Calculated properties

HSE06-D3(BJ)//r2SCAN+rVV10 predicts that HfCl4 adsorbed on (101) surface of α-cristobalite SiO2 with an areal chlorine density of 4.9 nm⁻² (1.63 nm² of surface per supercell) (remark: not checked against measurements) has a molecular adsorption energy, E(surface + molecule) − E(surface) − E(molecule) of -0.50 eV.
r2SCAN+rVV10 predicts that MoO2Cl2 adsorbed on a full inhibitor layer of acetylacetone (enol) (bound by Hacac → C5H7O2* + ½ H2; 2.7 per nm²), less one molecule per cell, on bare tungsten(110) (1.48 nm² of surface per supercell) (remark: not checked against measurements) has a molecular adsorption energy, E(surface + molecule) − E(surface) − E(molecule) of -5.54 eV.